DFT results

In2VNb5 (space group I4/mmm) by HISS → computed band gap 0.00 eV
Pd2Sc3Mg (space group P4/mmm) by optB88-vdW → volume 19.4 Å³/atom
CuPd2Fe (space group P4/mmm), +1.5% uniaxial strain along [001], other dimensions held by HSE (remark: doubtful: the cells may be in different spin or electronic states, so their differences needn't come from the stated change) → lowest optical phonon at the zone centre (negative if imaginary) -138.2 cm⁻¹
ZnPbTe2 (space group P-4m2) by WC (remark: doubtful: the gap is so narrow that the bands may be inverted) → mean electron mass 0.78 m_e
rhombohedral bismuth, -1.6% biaxial strain in the (11-20) plane by r²SCAN → lowest optical phonon at the zone centre (negative if imaginary) 83.71 cm⁻¹
ZnMoNbTi (space group P4mm) by HSE → lowest optical phonon at the zone centre (negative if imaginary) 132.8 cm⁻¹
Ga2SbP (space group I-42d) by HSE → computed band gap 1.57 eV
Sn2Ca (space group P-3m1) by r²SCAN → elastic constant C44 26.17 GPa, Poisson's ratio (Hill average) 0.277, longitudinal speed of sound in a polycrystal 3.707 km/s, transverse speed of sound in a polycrystal 2.060 km/s, elastic Debye temperature 218.8 K
Zr3TiSeTe7 (space group Pm) by r2SCAN+D3(BJ) → energy of formation -1.05 eV/atom
AlZn2MgCa (space group I-4m2), -1.5% biaxial strain in the (001) plane by r2SCAN+D3(BJ)-ATM → volume 19.9 Å³/atom
Cu2MgSiSeTe3 (space group Cm), +2.25% biaxial strain in the (001) plane, other dimensions held by HISS → computed band gap 1.97 eV
AgSrF4 (space group I4/mcm) by SCAN+rVV10 → computed band gap 0.00 eV
cubic BaSnO3 (space group Pm-3m) by HSE → computed band gap 2.59 eV; vs observed: band gap 3.0 eV (perovskite, approximate)
ZnAlAsSe (space group R3m), -1% biaxial strain in the (0001) plane by HSE → computed smallest direct gap 2.467 eV
LaIrGaN (space group P4/nmm) by BEEF-vdW → volume 17.9 Å³/atom
ZnNiLa (space group P4/nmm) by GGA-PBEsol → volume 19.4 Å³/atom